Computed values

orthorhombic ZrNb₂C₃ (Immm) by r2SCAN -> density 7.348 g/cm³, mean distance to the nearest neighbour 2.259 Å, lattice constant a 3.218 Å, lattice constant b 4.557 Å, lattice constant c 9.651 Å, mean distance from the Zr site to its 6 nearest neighbours 2.297 Å
cubic calcium metasilicate perovskite (Pm3̄m), (110) in-plane biaxial strain of +1.5% by r2SCAN -> density 4.138 g/cm³, mean distance to the nearest neighbour 1.940 Å, shortest distance from O to its first shell of neighbours 1.793 Å, longest distance from O to its first shell of neighbours 1.812 Å, strain normal to the (110) plane -0.624 % [measured: unstrained CaSiO3 (perovskite, Pm-3m): density 4.23 g/cm³ (298 K)]
orthorhombic K₃HF₂ (Immm) by r2SCAN -> density 2.190 g/cm³, mean distance to the nearest neighbour 2.666 Å, lattice constant a 3.824 Å, lattice constant b 5.398 Å, lattice constant c 11.48 Å, mean distance from the K site to its 6 nearest neighbours 2.704 Å
rhombohedral lithium gallium oxide (R3̄m) by HSE06 -> density 4.194 g/cm³, mean distance to the nearest neighbour 1.818 Å, lattice constant a 2.990 Å, lattice constant c 16.68 Å, mean distance from the Li site to its 2 nearest neighbours 1.755 Å [measured: LiGaO2 (orthorhombic, class 2mm, Pna21): density 4.19 g/cm³]
monoclinic ZnAg₂SiS₃Se (Cm) by HSE06 -> density 4.603 g/cm³, mean distance to the nearest neighbour 2.291 Å, lattice constant a 7.650 Å, lattice constant b 7.526 Å, lattice constant c 7.163 Å, β of the conventional cell 122.1 °
trigonal Al₃InN₂As₂ (P3m1) by r2SCAN -> density 4.456 g/cm³, mean distance to the nearest neighbour 2.074 Å, lattice constant a 3.660 Å, lattice constant c 12.00 Å, mean distance from the In site to its 3 nearest neighbours 2.219 Å
BaSr2Y4O9 (R3) by r2SCAN -> density 5.122 g/cm³, mean distance to the nearest neighbour 2.282 Å, lattice constant a 6.001 Å, lattice constant c 25.33 Å, mean distance from Sr to its 3 nearest neighbours 2.486 Å, mean distance from Ba to its 3 nearest neighbours 2.636 Å
tetragonal Al₄GaN₂As₃ (I4̄m2) by r2SCAN -> density 4.243 g/cm³, mean distance to the nearest neighbour 2.164 Å, lattice constant a 3.666 Å, lattice constant c 25.07 Å, mean distance from the As site to its 4 nearest neighbours 2.376 Å
rhombohedral SnBi₂PbO₆ (R3) by HSE06 -> density 8.633 g/cm³, mean distance to the nearest neighbour 2.154 Å, lattice constant a 6.029 Å, lattice constant c 15.40 Å, mean distance from the Sn site to its 6 nearest neighbours 2.102 Å
Hf3ZrV4Ge4 (I4mm) by r2SCAN -> density 9.396 g/cm³, mean distance to the nearest neighbour 2.632 Å, lattice constant a 5.219 Å, lattice constant c 14.54 Å, mean distance from Hf to its 5 nearest neighbours 2.756 Å, mean distance from Zr to its 5 nearest neighbours 2.757 Å
tetragonal Cu₈PtNi (P4/m) by r2SCAN -> density 10.75 g/cm³, mean distance to the nearest neighbour 2.502 Å, lattice constant a 5.690 Å, lattice constant c 3.635 Å, mean distance from Pt to its 12 nearest neighbours 2.593 Å, mean distance from Ni to its 12 nearest neighbours 2.518 Å
tetragonal Zr₂SiGeO₈ (I4̄m2) by r2SCAN -> density 4.994 g/cm³, mean distance to the nearest neighbour 1.760 Å, lattice constant a 6.675 Å, lattice constant c 6.137 Å, mean distance from Si to its 4 nearest neighbours 1.633 Å, mean distance from Ge to its 4 nearest neighbours 1.737 Å
orthorhombic Cu₂AgKBr₄ (I222) by r2SCAN -> density 4.313 g/cm³, mean distance to the nearest neighbour 2.475 Å, lattice constant a 7.027 Å, lattice constant b 7.944 Å, mean distance from the Ag site to its 4 nearest neighbours 2.728 Å
trigonal Al₂B (P3̄m1) by PBEsol -> density 2.832 g/cm³, mean distance to the nearest neighbour 2.288 Å, lattice constant a 2.961 Å, lattice constant c 10.00 Å, mean distance from the Al site to its first shell of neighbours 2.719 Å
cubic LaAl (Pm3̄m) by r2SCAN -> density 4.974 g/cm³, mean distance to the nearest neighbour 3.301 Å, lattice constant a 3.812 Å, mean distance from the Al site to its 8 nearest neighbours 3.301 Å [measured: LaAl (Cmcm): density 5.145 g/cm³ (X-ray density)]
Lu2SiO5 (C2/c) by HSE06 -> density 8.532 g/cm³, mean distance to the nearest neighbour 1.878 Å, lattice constant a 11.08 Å, lattice constant b 4.980 Å, lattice constant c 6.910 Å, β of the conventional cell 110.7 °
monoclinic AlGaBSbP₂ (C2) by r2SCAN -> density 4.105 g/cm³, mean distance to the nearest neighbour 2.258 Å, lattice constant a 5.330 Å, lattice constant b 16.57 Å, lattice constant c 5.336 Å, β of the conventional cell 90.50 °
trigonal CdZnSe₂ (P3m1), superlattice with a 4 + 4 repeat by r2SCAN -> density 5.418 g/cm³, mean distance to the nearest neighbour 2.529 Å, lattice constant a 4.152 Å, lattice constant c 27.57 Å, mean distance from Cd to its 4 nearest neighbours 2.620 Å, mean distance from Zn to its 4 nearest neighbours 2.499 Å
tetragonal cadmium indium sulfide (I4̄) by PBEsol -> density 4.424 g/cm³, mean distance to the nearest neighbour 2.482 Å, lattice constant a 5.647 Å, lattice constant c 11.07 Å, mean distance from the In site to its 4 nearest neighbours 2.474 Å [measured: CdIn2S4 (spinel, Fd-3m): density 4.93 g/cm³]
tetragonal Ru₂NiZr₂Hf (I4mm) by r2SCAN -> density 10.19 g/cm³, mean distance to the nearest neighbour 2.775 Å, lattice constant a 4.557 Å, lattice constant c 19.52 Å, mean distance from Ru to its 8 nearest neighbours 2.802 Å, mean distance from Ni to its 8 nearest neighbours 2.797 Å
trigonal AlAsSiS (P3m1) by r²SCAN+D3(BJ) -> density 3.001 g/cm³, mean distance to the nearest neighbour 2.340 Å, lattice constant a 3.633 Å, lattice constant c 7.845 Å, mean distance from the As site to its 3 nearest neighbours 2.367 Å
hexagonal In₄LaBa (P6/mmm) by r2SCAN -> density 6.446 g/cm³, mean distance to the nearest neighbour 3.163 Å, lattice constant a 5.075 Å, lattice constant c 8.495 Å, mean distance from In to its 7 nearest neighbours 3.234 Å
monoclinic V₃Li₂NaO₆ (Cm) by r2SCAN -> density 4.572 g/cm³, mean distance to the nearest neighbour 2.004 Å, lattice constant a 4.745 Å, lattice constant b 8.218 Å, lattice constant c 5.552 Å, β of the conventional cell 106.5 °
tetragonal PbBaF₂Br₂ (P4mm) by r2SCAN -> density 6.304 g/cm³, mean distance to the nearest neighbour 2.840 Å, lattice constant a 4.367 Å, lattice constant c 7.492 Å, mean distance from the Pb site to its 4 nearest neighbours 2.594 Å